Q: What does r²SCAN give for TiFeIr4Zn2 (P4/mmm)?
A: The formation energy is -0.53 eV per atom.

Q: What does r2SCAN+U+rVV10 give for LiAgMn2Br6 (R3)?
A: The formation energy is -1.15 eV per atom.

Q: What does r2SCAN+rVV10 give for TlBiHgCl6 (P-31c)?
A: The formation energy is -1.08 eV per atom.

Task: estimate the r2SCAN+rVV10 result for Fr2TaOCl5 (I4mm).
Answer: formation energy -2.22 eV per atom

Q: What does r2SCAN+rVV10 give for Rb3TiBr7 (Cm)?
A: The formation energy is -1.68 eV per atom.

Task: estimate the r²SCAN result for CeZnAsO (P4/nmm).
Answer: formation energy -2.03 eV per atom

Task: estimate the r²SCAN result for LiPrGe (P-62m).
Answer: formation energy -0.77 eV per atom

Task: estimate the r²SCAN result for Nb4NiRu5 (C2/m).
Answer: formation energy -0.26 eV per atom

Q: What does r2SCAN+rVV10 give for BaSn3Sb4 (Pnma)?
A: The formation energy is -0.37 eV per atom.

Q: What does r²SCAN give for Ti2MoSb (P4/mmm)?
A: The formation energy is -0.36 eV per atom.

Task: estimate the r²SCAN result for Y2Pt9Sb (P4/mmm).
Answer: formation energy -0.77 eV per atom

Task: estimate the r²SCAN result for Ag2PbSnF8 (P2/m).
Answer: formation energy -2.15 eV per atom

Task: estimate the r2SCAN+rVV10 result for Li2Cu2Br5 (P-1).
Answer: formation energy -0.93 eV per atom

Q: What does r²SCAN give for TiNbAl (Pnma)?
A: The formation energy is -0.31 eV per atom.

Task: estimate the r²SCAN result for La2Cu5Zn12 (R-3m).
Answer: formation energy -0.26 eV per atom

Task: estimate the r2SCAN+U result for MnSc2UO8 (Cmmm).
Answer: formation energy -3.12 eV per atom